Simulation summary

Task: estimate the DD-r2SCAN result for Co_In in c-indium oxide (on the In site with 6 O neighbours at a mean 2.18 Å, net spin 4 μB at charge 0 and 3 μB at charge -1) (remark: the host also self-traps holes; such values missed their lab check).
Answer: photon energy of vertical emission on hole capture at charge -1, if radiative 1.53 eV and vertical photoionization energy for hole emission from charge state 0 3.40 eV

Q: What does r2SCAN ΔSCF on r2SCAN+rVV10 geometries give for a surface N atom (bonded to 3 Al, and to Si of the adsorbate; 0.2 Å above the adsorbate-free surface's top heavy atom) beside the adsorbed product of the step Si2Cl6 → SiCl3* + SiCl3* (SiCl3 = trichlorosilyl) on bare AlN(10-10) surface (coverage 1.08 per nm²) (remark: its lab check passed, but had no case like this; the product may have lower forms)?
A: The N 1s core-level binding energy (CLBE, from the surface's pre-adsorption vacuum level, aligned to one measured peak) is 402.68 eV, the ΔE_B(N 1s) relative to the substrate line is 1.57 eV, the N 1s CLS in the initial-state approximation, relative to the substrate peak is 1.54 eV and the final-state relaxation term in BE(N 1s) − BE(substrate N 1s) is 0.03 eV.